CoRu₅Al₆ [Immm, No. 71] | DFT-r2SCAN | log moment slope with log volume: 10.7 | hydrostatic bulk modulus: 202 GPa